According to ωB97X-D3(BJ), the prereaction complex for the ligand exchange WCl₆(g) + AlI₃(g) → WCl₅I(g) + AlClI₂(g) (singlet state) has an Al-Cl internuclear distance for the bond formed in going from reactants to products of 2.34 Å and a Mayer bond order of the Al–Cl bond formed in the reaction of 0.58. At the ωB97X-D3(BJ) level, gaseous AlCl2(NEtMe)⁻ (doublet, anion of: dichloro(ethylmethylamido)aluminium) shows a r(Al-Cl) (center to ligand) of 2.212 Å, an internuclear separation R(Al–N) of 1.830 Å, an angle Cl-Al-Cl of 109 degrees and a bond angle ∠(Cl–Al–N) of 107 degrees.